Computed values

formula  symmetry  case  experiment  method  remark  result
cubic Sc2TcCu  Fm-3m  spin-orbit: if heavy  -  r²SCAN  -  phonon-limited resistivity at 300 K along the best direction in r2SCAN, with any correction for spin-orbit coupling 11.53 μΩ cm; ratio of the highest to the lowest resistivity by direction in r2SCAN, with any correction for spin-orbit coupling 1.00; phonon-limited resistivity at 77 K by Ziman's formula 1.58 μΩ cm; rise of the phonon-limited resistivity with temperature at 300 K in r2SCAN, with any correction for spin-orbit coupling 0.371 % per K; Drude lifetime of the electrons at 300 K in r2SCAN, with any correction for spin-orbit coupling 21.7 fs; plasma energy in r2SCAN, with any correction for spin-orbit coupling 4.42 eV
Rh3Zn2Si  P-3m1  -  -  r²SCAN  -  bulk modulus 222 GPa
cubic BaSiC  F-43m  -  -  HSE  -  calculated band gap 0.00 eV
cubic PbCu6O8  Fm-3m  -  -  r2SCAN+U  -  bulk modulus 140 GPa
hexagonal GST-124  -  -  formation enthalpy = -79.14 kJ/mol (layered tetradymite-like, 298 K, silver-saturated, extrapolated from 455-505 K, EMF of galvanic cells)  rev-vdW-DF2  -  formation energy -0.11 eV/atom
NiAs-type beryllium sulphide  -  -  -  HSE  -  electronic permittivity 8.07; lowest optical vibration at Γ -240 cm⁻¹; highest vibration at Γ, with the longitudinal shift 608 cm⁻¹
orthorhombic Ga2Ti2TaNbO12(221) slab  Cmm2  -  -  r2SCAN+rVV10  -  surface energy 1.36 J/m2
monoclinic AcInBiSb(11-2) slab  P2_1/m  -  -  r²SCAN  -  work function 3.73 eV
monoclinic Ge3SiO8  P2_1/c  -  -  evGW0 from r2SCAN  -  least direct gap by evGW0 5.52 eV
tetragonal Ga4Bi3Sb  I-42m  -  -  r2SCAN+rVV10  -  density 6.95 g/cm³; energy above competing phases 7 meV/atom; cohesive energy 2.87 eV/atom; states at Fermi level 0.02 per eV per atom
orthorhombic MoBeSi  Fdd2  -  -  GGA-PBEsol  -  magnetic moment 0.00 μB/atom
rhombohedral MgNiO2  R-3m  temperature: 300  -  Boltzmann equation in r2SCAN+U+rVV10  without scattering by spins  mean lattice thermal conductivity in r2SCAN+U with dispersion forces at 300 K 26.8 W/(m K); lattice thermal conductivity in its worst direction at 300 K by the Boltzmann equation in r2SCAN+U 24.31 W/(m K); ratio of the best direction's lattice thermal conductivity to the worst's at 300 K by the Boltzmann equation in r2SCAN+U 1.15